DFT results

* Ag2 Ge1 Hg1 S3 Te1 in Cm, No. 8: PBEsol formation energy from the elements -0.18 eV atom⁻¹